formula & space group & system & functional & result & expt. \\
\hline
MgCdS2 & P3m1 & - & B3PW91 & calculated E_gap 3.36 eV & - \\
Sr₂ErPt₄Al₃ & P4̄m2, tetragonal & - & PBEsol & ΔHf -0.93 eV/atom & - \\
silica & P6₃22, hexagonal & - & DD-PBE0 & calculated E_gap 10.26 eV & SiO2 (phase not stated): band gap = 9.0 eV (indirect) \\
zinc germanate & I4̄2d, tetragonal & at 2.5 gigapascals & DD-r²SCANH & calculated E_gap 5.05 eV & Zn2GeO4 (R-3) at ambient pressure: band gap = 4.68 eV \\